First-principles data

Within DD-PBE0 on HSE06 geometries, the Ca-In pair (CaGa–InGa) in GaN (charge +1, spin 1, about Cs symmetry, nucleus: Ca with 5 N at 2.19 to 2.90 Å, part of the defect, 2.26 Å from the atom with the most spin) (remark: the isotropic part lacks core polarization) is found to have an A$_{iso}$(⁴³Ca) of -9.12 MHz and an anisotropic ⁴³Ca hyperfine constant b (A∥ = a + 2b) of 2.94 MHz.
Ca on Hf's site next to a vacancy of O in monoclinic HfO2 (space group P21/c) (charge -1, spin 1/2, on the O site with 3 Hf at a mean 2.08 Å, about C1 symmetry, nucleus: Ca with 6 O at 2.18 to 2.35 Å, part of the defect, 4.01 Å from the atom with the most spin) was studied in PBEsol on HSE06 geometries (remark: the isotropic part lacks core polarization), where its A$_{iso}$(⁴³Ca) equals -20.7 MHz and its anisotropic ⁴³Ca hyperfine constant b (A∥ = a + 2b) equals -2.15 MHz.